The (Al_Hf–Y_Hf) defect complex in monoclinic hafnium dioxide (charge -1, spin 1/2, about C1 symmetry, nucleus: Hf with 7 O at 2.07 to 2.21 Å, 3.17 Å from the atom with the most spin) was studied in r2SCAN on HSE06 geometries (remark: this charge is never the stable one), where its integrated spin magnetization in the atom's Voronoi volume equals -0.005 electrons.
Within DD-PBE0 on HSE06 geometries, F at the C position neighboring vanadium at the Si position in 4H-carborundum in P63mc, hexagonal (4H polytype, charge 0, spin 1, on the hexagonal site of Si and the quasi-cubic site of C, about Cs symmetry, nucleus: V with 1 F at 1.95 Å and 3 C at 1.99 to 2.01 Å, part of the defect and with the most spin) is found to have an integrated spin magnetization in the atom's Voronoi volume of 1.818 electrons.